Calculated properties

Formula	Case	Functional	Remark	Nuclear quadrupole coupling constant C_Q of ¹⁷O [MHz]
amorphous InGaZnO4 of low density (5.53 g/cm³)	O atom (bonded to 1 In and 2 Zn at 1.87 to 2.07 Å), defect-free, quenched sample 8	r2SCAN with semicore states	such values missed their lab check; a learned potential made the glass	3.36